First-principles data

hafnium chromium carbide (HfCr₂C₂) (R-3m) | MACE-MPA-0 (machine-learned potential) | shear modulus (Hill average) 99.71 GPa | Young's modulus (Hill average) 256.9 GPa | elastic constant C11 387.6 GPa | elastic constant C12 103.8 GPa | elastic constant C13 117.3 GPa | elastic constant C33 365.5 GPa
Ti2TaVGe2 (Immm) | HSEsol+SOC | calculated band gap 0.00 eV
cubic cesium lead bromide (Pm-3m) | PBE0-1/3 (remark: doubtful: it includes the strain energy of another functional's geometry) | energy relative to the Pnma structure 10.85 meV/atom
Au2AgSn4 (R-3m), at 1.5 GPa | PET-MAD-S 1.6 (machine-learned potential) | volume 23.6 Å³ per atom
magnesium zirconium manganese nitride (Mg₂ZrMnN₄) (P2/m) | PBEsol+DMFT | largest lasting moment of a d shell in the paramagnet 3.040 μB | largest instantaneous moment of a d shell 3.277 μB
Ca-La-Ir-Zn compound CaLaIrZn (Amm2) | PET-OMat-S (machine-learned potential) | bulk modulus 57 GPa
KNiO₆I (P312) | DFT-PBEsol (remark: doubtful) | hole mass (harmonic mean over directions) 4.290 m_e
ScGaH₄F₂ (I4/mmm) | SevenNet-0 (machine-learned potential) | volume 13.2 Å³ per atom
potassium indium oxide (KInO₂) (R-3m), keeping the AgInO₂ lattice | DFT-PBEsol | mean distance to the nearest neighbour 2.139 Å | mean distance from the K site to its 2 nearest neighbours 2.172 Å
ordered ZnS₀.₅Se₀.₅ (Cm), Cm chemical order, 61% hetero-pairs | DFT (LDA) | formation energy -0.81 eV per atom
Ti-Mn-Fe-Pt compound TiMnFePt (Pmmm) | AM05 | magnetic moment 1.11 μB per atom
yttrium scandium bismuth oxide (Y₃ScBi₄O₁₂) (Pm) | mTASK | hole mass (harmonic mean over directions) 1.421 m_e